{"formula": "Y-Pd-Mg compound Y₃Pd₂Mg", "sg": "P4/mmm", "xc": "HSE06 hybrid DFT", "bulk modulus [GPa]": 61}
{"formula": "silicon monotelluride (SiTe)", "sg": "Cmc2₁", "xc": "rVV10", "bulk modulus [GPa]": 30}